AlN (P6₃mc, No. 186), ordered alloy formed by replacing 1 out of every 8 Al atoms with Be, wurtzite, charge-neutral Al₇BeN₈ supercell, space group P3m1, (10-10)[-12-10] shear, other stress components relaxed by DFT (r2SCAN) -> distance between the Be-N neighbours that the load stretches most (at 17.5% shear strain) 2.007 Å, distance between the Be-N neighbours that the load stretches most (at 21% shear strain) 2.083 Å, distance between the Be-N neighbours that the load stretches most (at 23.2% shear strain) 2.153 Å, distance between the Be-N neighbours that the load stretches most (at 24.5% shear strain) 2.183 Å, distance between the Be-N neighbours that the load stretches most (at 26.2% shear strain) 2.245 Å, distance between the Be-N neighbours that the load stretches most (at 28% shear strain) 2.301 Å